Calculated properties

Task: estimate the DFT-PBEsol result for Co2PtNiAl2(110) (P4mm) (thickness t = 3.9 Å).
Answer: magnetization M 0.30 μB per atom

Q: What does SevenNet-0 (machine-learned potential) give for CdHgSe2 (Cm)?
A: The V/N is 30.5 A^3/atom.

Task: estimate the PET-OMAD-S (machine-learned potential) result for Y6P5As (C2/m).
Answer: V/N 22.3 A^3/atom

Q: What does hybrid DFT (HSE06) give for a neutral palladium vacancy defect (next to 8 Pd and 4 Ti) in TiPd6Bi (P4/mmm) (32 atoms/cell)?
A: The density of states within about 0.4 eV of the Fermi energy is 0.396 states/eV per atom.

Q: What does DFT (r2SCAN) give for RbLiSnCl6 (P312)?
A: The V/N is 30.1 A^3/atom.

Q: What does hybrid DFT (HSE06) give for Ga substituting for Au in Hf5Co2Au (I4/mcm) (1 in 4)?
A: The density of states within about 0.4 eV of the Fermi energy is 0.660 states/eV per atom.

Task: estimate the DFT-PBEsol result for Cs3IrH6(110) (Fm-3m) (thickness t = 6.3 Å).
Answer: E_vac − E_CBM 1.19 eV

Q: What does SevenNet-l3i5 (machine-learned potential) give for U4SbPN4 (Cmmm)?
A: The polycrystalline transverse sound velocity is 1.743 km/s and the θ_D from elastic constants is 224.9 K.

Task: estimate the DFT-PBEsol result for Au4AgGa (P2/m).
Answer: density of states within about 0.4 eV of the Fermi energy 0.304 states/eV per atom

Task: estimate the hybrid DFT (HSE06) result for Mg7AlPt4 (C2) (middle pair) (remark: doubtful: it includes the strain energy of another functional's geometry).
Answer: energy change ΔE on forming the pair from isolated defects 0.037 eV

Task: estimate the DFT-PBEsol result for RhCu(100) (I41/amd) (thickness t = 11.1 Å).
Answer: theoretical band gap 0.00 eV

Task: estimate the r2SCAN+rVV10 result for SrNiAl2 (R3m).
Answer: V/N 22.0 A^3/atom

Q: What does r2SCAN+SOC give for silicon on the germanium site (site 2 of 3) in scandium digermanide (C2/c) (substituted fraction x = 1/32)?
A: The density of states within about 0.4 eV of the Fermi energy is 0.382 states/eV per atom.

Task: estimate the DFT-PBEsol result for a neutral Pb vacancy in RbPbAs (P63mc) (24-atom cell) (remark: doubtful: the moment doesn't fit the electron count, so bands are partly filled on this k-mesh).
Answer: total spin magnetic moment of the cell 0.878 μB and highest spin magnetic moment among all atomic sites 0.188 μB

Q: What does SevenNet-l3i5 (machine-learned potential) give for Pt4PdCu7 (P-3m1)?
A: The elastic tensor component C44 is 49.44 GPa and the Voigt-Reuss-Hill Poisson ratio ν_VRH is 0.354.

Q: What does r2SCAN-L give for a (110) slab of AuCu2Zn (film thickness ca. 9 Å, Miller indices {101} referred to the underlying tetragonal lattice)?
A: The theoretical band gap is 0.00 eV.